First-principles data

When Heusler LiAg2Sn (space group Fm-3m) is calculated with DFT-r2SCAN, the ρ_calc is 7.82 g/cm^3, the E_compound − E_competing phases is 9 meV per atom, the cohesive energy of the solid is 2.84 eV/atom and the density of states at the Fermi level is 0.23 per eV per atom.
We ran DFT-r2SCAN on KCu6Se5 (space group P-4m2) and found that its ρ_calc is 5.73 g/cm^3, its E_compound − E_competing phases is 5 meV per atom, its cohesive energy of the solid is 3.45 eV/atom and its density of states at the Fermi level is 0.61 per eV per atom.